Computed values

With HSE, we obtain for Pd_In in bixbyite In2O3 (space group Ia-3) (6-fold O-coordinated In site, mean distance 2.18 Å, total magnetic moment 0 μB for q = +1 and 1 μB for q = 0) (remark: such energies were too low in their lab check) a vertical photoionization energy (electron release from charge 0) of 1.54 eV.
With r²SCAN, we obtain for C-on-O substitutional defect near the amorphous HfO2/amorphous InGaZnO4 heterointerface (distance from interface 2 into the amorphous InGaZnO4: 1.0 Å) (remark: one site in one model; one charge is only metastable; the glass itself may hold the carrier; includes a wider rearrangement of the stack; the same calculation in HSE06 missed its lab check) a transition level above valence band of amorphous InGaZnO4 (+6/+4) of 1.86 eV, a transition level above valence band of amorphous InGaZnO4 (+3/+2) of 1.94 eV, a transition level above valence band of amorphous InGaZnO4 (+2/+1) of 2.28 eV and a transition level above valence band of amorphous InGaZnO4 (+1/0) of 2.14 eV.
With transition-state theory with Eckart tunneling on ωB97M-V//ωB97X-D3(BJ), we obtain for the ligand redistribution Ti(CH3)Cl3(g) + SiH2Cl2(g) → TiHCl3(g) + SiHCl2CH3(g) (remark: not checked against measurements) a log10 of the rate constant in cm³ molecule⁻¹ s⁻¹ (100 °C, high-pressure limit) of -32.3, a log10 of the rate constant in cm³ molecule⁻¹ s⁻¹ (200 °C, high-pressure limit) of -28.8, a log10 of the rate constant in cm³ molecule⁻¹ s⁻¹ (300 °C, high-pressure limit) of -26.6 and a log10 of the rate constant in cm³ molecule⁻¹ s⁻¹ (400 °C, high-pressure limit) of -25.0.
With HSE, we obtain for the (Ta_Hf + F_O) complex in HfO4Zr (space group Pc) (atomically ordered alloy, global-minimum geometry for each charge state q) (remark: the pair may not be bound; its two charges lie on unlike sites or axes; not checked against measurements) a transition level above valence band (+1/-2) of 4.92 eV, a pressure coefficient of the transition level's height above the valence band (+1/-2) of 9 meV/GPa and a pressure coefficient of the transition level's depth below the conduction band (+1/-2) of 1 meV/GPa.
With LAK on r2SCAN geometries, we obtain for a Ga atom (bonded to 4 O; 3.67 Å from the defect) at an O vacancy (charge +2; the missing O was bonded to 1 In and 2 Ga; nearest metals Ga at 2.1 Å, In at 2.3 Å, Ga at 3.1 Å, Ga at 3.5 Å and In at 3.6 Å) in amorphous InGaO_x (In/Ga = 1/5) (remark: such values missed their lab check; a learned potential made the glass) a quadrupole coupling C_Q of ⁷¹Ga of 13.2 MHz.
Calculations on a C atom (in C5H8N2; bonded to H, C and N; one of 2 alike) of reacted 1,3-dimethylimidazol-2-ylidene (turned into C5H8N2O (with O from the slab, with no bond to the surface)) on bare Cu2O(111) surface (coverage = 0.81/nm2) with r2SCAN on r2SCAN+rVV10 geometries (remark: another termination may be more stable; the surface is metastable, as it has a lower form; includes a rearrangement of the slab; other products may be lower; less sure, as electrons probably drifted into a level that the hole pulls down) yield a Bader charge of C (with the core hole, counting its charge) of -0.80 e and an adsorbate's gain of Bader electrons with the core hole (which overstates the charge transfer) of 0.22.
With r2SCAN+rVV10, we obtain for the reaction Mg-O-H* + SiH3(NiPr2) → Mg-O-SiH3* + HNiPr2 (next cycle's ligand exchange; following O-H* + MgCp2 → O-Mg(C5H5)* + CpH and then O-Mg(C5H5)* + H2O → O-Mg(OH)* + CpH; the grafted Mg is bonded to two O and one OH of the surface) on α-cristobalite SiO2(101) slab with 4.9 single Si–OH groups per square nanometer of surface (calculated in a cell of 1.63 square nanometers) (remark: the reference surface relaxed to a lower form; the starting fragment isn't quite the equation's; the surface rearranged as it relaxed) a highest occupied level of the slab (before the step, relative to vacuum) of -6.63 eV, a lowest unoccupied level of the slab (before the step, relative to vacuum) of -1.09 eV, a highest occupied level of the slab (after the step, with any gaseous product gone, relative to vacuum) of -6.88 eV and a lowest unoccupied level of the slab (after the step, with any gaseous product gone, relative to vacuum) of -1.36 eV.
Calculations on a surface N atom (bonded to 2 Si, and to B of the adsorbate; level with the adsorbate-free surface's top heavy atom) beside reacted BCl3 (split into BCl2 (on N) and Cl (on Si)) on clean (10-10) surface of β-Si3N4 (coverage = 0.76/nm2) with r2SCAN+rVV10 (remark: other products may be lower) yield a shortest bond length N-Si of 1.73 Å, a longest bond length N-Si of 1.75 Å and a bond length N-B (to the adsorbate) of 1.42 Å.